HSE06 hybrid DFT gives orthorhombic SnZrO4 (Cmmm) a theoretical smallest valence-to-conduction band separation at the same k-point of 3.89 eV and a theoretical SOC-corrected band gap of 3.90 eV.
r2SCAN meta-GGA gives cubic Fe2Mo (Fd-3m) a magnetic moment per atom of 1.77 μ_B/atom.
r2SCAN meta-GGA predicts that tetragonal TiLi6Si (P4/nmm) has an atomic volume of 17.5 Å³/atom.
r2SCAN+rVV10 predicts that ScGaTe2Se (P-3) has a magnetic moment per atom of 0.00 μ_B/atom.
r2SCAN meta-GGA predicts that rhombohedral TiAsPSe6 (R3) has a bulk modulus B_0 of 13 GPa.
r2SCAN meta-GGA predicts that Mn4BiAs2 (P63/mmc) has a magnetic moment per atom of 0.00 μ_B/atom.
r2SCAN+rVV10 gives orthorhombic In5ScS4 (Pnnm) a D_calc of 4.76 g/cm^3, an energy above the convex hull of competing phases of 121 meV per atom, an E_coh of 3.76 eV/atom and a density of states at the Fermi level of 0.14 per eV per atom.
r2SCAN meta-GGA predicts that hexagonal Zn3IrU2 (P63/mmc) has a magnetic moment per atom of 0.00 μ_B/atom.